First-principles data

At the rev-vdW-DF2 with HSE06 band edges level, substitutional antimony on the phosphorus site (Sb_P) in ordered In₀.₅Al₀.₅P (No. 115) (Δμi = 0 for all elements, relative to the elemental phases) (remark: not checked against measurements) shows a formation energy with Fermi level in mid gap of 1.12 eV and a most stable charge with Fermi level in mid gap of 0.00 e. At the r2SCAN+rVV10 with HSE06 band edges level, substitutional iodine on the selenium site (I_Se) in wurtzite CdSe (Δμi = 0 for all elements, relative to the elemental phases) (remark: not converged with the cell's size; not checked against measurements) shows a formation energy with Fermi level in mid gap of 0.07 eV and a most stable charge with Fermi level in mid gap of 1 e. According to rev-vdW-DF2 with HSE06 band edges, substitutional zinc on the aluminum site (Zn_Al) in ordered Ga₀.₂₅Al₀.₇₅P (No. 215) (ordered alloy, chemical potentials referenced to the elemental phases) (remark: not checked against measurements) has a formation energy with Fermi level in mid gap of 1.10 eV and a most stable charge with Fermi level in mid gap of -1 e.